Calculated properties

HSE06 gives O at the C position neighboring As at the Si position in 4H-carborundum (4H polytype, charge +2, spin 1/2, on the hexagonal site of C and the quasi-cubic site of Si, about Cs symmetry, nucleus: C with 3 Si at 1.89 to 1.91 Å and 1 As at 1.90 Å, 1.9 Å from the atom with the most spin, mean of 2 alike) a ¹³C hyperfine tensor eigenvalue with the smallest absolute value of 0.92 MHz, an intermediate-magnitude principal value of the ¹³C hyperfine tensor of 1.50 MHz, a largest-magnitude principal value of the ¹³C hyperfine tensor of 24.9 MHz and a core spin-polarisation contribution to the ¹³C Fermi contact term of -7.41 MHz.